When Ru(CH3C(O)CHC(CH2)O)(acac)(CO)2 adsorbed on Ru(10-15) (acac: acetylacetonate) is calculated with rev-vdW-DF2, the Bader net charge Q_ads is -2.16 e, the ΔΦ_ads at an area of 1.69 nm² per adsorbate is -0.26 eV and the upper end of the adsorbate's harmonic vibrational spectrum is 3068 cm^-1.
We ran rev-vdW-DF2 on CH3C(C)O adsorbed on Mo(321) and found that its Bader net charge Q_ads is -1.47 e, its ΔΦ_ads at an area of 1.11 nm² per adsorbate is -0.15 eV and its upper end of the adsorbate's harmonic vibrational spectrum is 3028 cm^-1.
We ran r2SCAN+rVV10 on C2H4 adsorbed on TiN(111), with a full layer of O in the places of the next N (coverage 1.08 per nm², intact) (remark: an idealized termination) and found that its sum of the net atomic Bader charges over the adsorbate is 0.02 e and its adsorption-induced work function change is -0.05 eV.
When (CH3)2AlCl adsorbed on unterminated Ta(110) (coverage 0.81 per nm², intact) is calculated with r2SCAN+rVV10 (remark: at best metastable, as a reacted form is lower in r2SCAN+rVV10), the sum of the net atomic Bader charges over the adsorbate is -0.64 e and the adsorption-induced work function change is -0.39 eV.
We ran rev-vdW-DF2 on Ti(CH2)Cl3 adsorbed at the Al-terminated γ-TiAl(110) surface and found that its Bader net charge Q_ads is -2.61 e, its ΔΦ_ads at an area of 1.37 nm² per adsorbate is 0.31 eV and its upper end of the adsorbate's harmonic vibrational spectrum is 2931 cm^-1.
We ran rev-vdW-DF2 on CF3CO adsorbed on the Ir (211) facet and found that its Bader net charge Q_ads is -0.44 e, its ΔΦ_ads at an area of 1.09 nm² per adsorbate is 0.34 eV and its upper end of the adsorbate's harmonic vibrational spectrum is 1331 cm^-1.
When H2O2 adsorbed on clean cubic TaN(100) (distorted) (coverage 0.65 per nm², intact) is calculated with r2SCAN+rVV10 (remark: the thin slab distorts; the surface is metastable, as it has a lower form; at best metastable, as a reacted form is lower in r2SCAN+rVV10), the sum of the net atomic Bader charges over the adsorbate is -0.07 e and the adsorption-induced work function change is 0.09 eV.
When tBuNH2 adsorbed on bare Cu(111) (coverage 1.14 per nm², intact) is calculated with r2SCAN+rVV10, the sum of the net atomic Bader charges over the adsorbate is 0.08 e and the adsorption-induced work function change is -1.36 eV.
We ran r2SCAN+rVV10 on SiH3(NiPr2)/α-quartz SiO2(0001) (bare, Si–O–Si-terminated) (coverage 0.70 per nm², intact) and found that its sum of the net atomic Bader charges over the adsorbate is 0.02 e and its vacuum energy level shift on adsorption is 0.32 eV.
We ran r2SCAN+rVV10 on Hf(OEt)4 adsorbed on bare Co(0001) (coverage 0.68 per nm², intact) and found that its sum of the net atomic Bader charges over the adsorbate is -0.18 e, its adsorption-induced work function change is -0.99 eV and its adsorbate magnetic moment, Hirshfeld spin analysis, magnitude is 0.13 Bohr magnetons.
When SiMe3Cl adsorbed on bare monoclinic HfO2(-111) (coverage 0.76 per nm², intact) is calculated with r2SCAN+rVV10 (remark: at best metastable, as a reacted form is lower in r2SCAN+rVV10), the sum of the net atomic Bader charges over the adsorbate is 0.02 e and the vacuum energy level shift on adsorption is -0.86 eV.
We ran rev-vdW-DF2 on SiF3 adsorbed on the Rh (111) facet and found that its Bader net charge Q_ads is 0.15 e, its ΔΦ_ads at an area of 1.01 nm² per adsorbate is 0.69 eV and its upper end of the adsorbate's harmonic vibrational spectrum is 854 cm^-1.
We ran r2SCAN+rVV10 on NO on the bare NiAl(110) surface (coverage 1.08 per nm², intact) and found that its sum of the net atomic Bader charges over the adsorbate is -1.92 e, its adsorption-induced work function change is 0.09 eV and its adsorbate magnetic moment, Hirshfeld spin analysis, magnitude is 0.00 Bohr magnetons.
When acetone adsorbed on bare Si(100), with buckled dimers (p(2×2)) (coverage 0.85 per nm², intact) is calculated with r2SCAN+rVV10, the sum of the net atomic Bader charges over the adsorbate is -1.37 e and the vacuum energy level shift on adsorption is -0.29 eV.
When Co(MeCp)2 adsorbed on hydroxylated α-Al2O3(0001), with 15.3 bridging OH per nm² (coverage 0.73 per nm², intact) is calculated with r2SCAN+rVV10, the sum of the net atomic Bader charges over the adsorbate is 0.00 e, the vacuum energy level shift on adsorption is 0.05 eV and the adsorbate magnetic moment, Hirshfeld spin analysis, magnitude is 1.01 Bohr magnetons.
When H adatom on Si-terminated tetragonal MoSi2(112) is calculated with rev-vdW-DF2, the Bader net charge Q_ads is -0.62 e, the ΔΦ_ads at an area of 1.24 nm² per adsorbate is 0.03 eV and the upper end of the adsorbate's harmonic vibrational spectrum is 2010 cm^-1.
When SiCl4 on Ge(100)(2×1) with a single OH and a single H on each dimer, the OH groups aligned on one side of the row (coverage 0.78 per nm², intact) is calculated with r2SCAN+rVV10 (remark: at best metastable, as a reacted form is lower in r2SCAN+rVV10), the sum of the net atomic Bader charges over the adsorbate is 0.00 e and the vacuum energy level shift on adsorption is 0.72 eV.
When OH at the β-Si3N4(0001) surface with F and NH densities of 6.0 and 6.0 per nm² (coverage 0.67 per nm², intact) is calculated with r2SCAN+rVV10 (remark: the gap nearly closes, so it's sensitive to the cell and method; a bond of the surface opens), the sum of the net atomic Bader charges over the adsorbate is -0.83 e, the vacuum energy level shift on adsorption is 0.36 eV and the adsorbate magnetic moment, Hirshfeld spin analysis, magnitude is 0.00 Bohr magnetons.
We ran r2SCAN+rVV10 on benzotriazole adsorbed on bare monoclinic ZrO2(-111) (coverage 0.75 per nm², intact) and found that its sum of the net atomic Bader charges over the adsorbate is 0.07 e and its vacuum energy level shift on adsorption is -1.22 eV.
We ran r2SCAN+rVV10 on the CO2 adsorption complex on clean Ni(111) (coverage 1.20 per nm², intact) and found that its sum of the net atomic Bader charges over the adsorbate is -0.87 e, its adsorption-induced work function change is 0.46 eV and its adsorbate magnetic moment, Hirshfeld spin analysis, magnitude is 0.03 Bohr magnetons.
We ran r2SCAN+rVV10 on benzene adsorbed on bare α-MoO3(010) (coverage 0.77 per nm², intact) and found that its sum of the net atomic Bader charges over the adsorbate is 0.07 e and its vacuum energy level shift on adsorption is -0.16 eV.
We ran r2SCAN+rVV10 on tBuCOOH adsorbed on bare monoclinic WO3(001) (coverage 0.92 per nm², intact) and found that its sum of the net atomic Bader charges over the adsorbate is 0.07 e and its vacuum energy level shift on adsorption is -0.82 eV.
We ran r2SCAN+rVV10 on BuOH adsorbed on hydroxylated anatase TiO2(001), with 4.7 terminal OH per nm² (coverage 0.78 per nm², intact) (remark: the real surface's reconstruction is left out) and found that its sum of the net atomic Bader charges over the adsorbate is 0.09 e and its vacuum energy level shift on adsorption is -0.62 eV.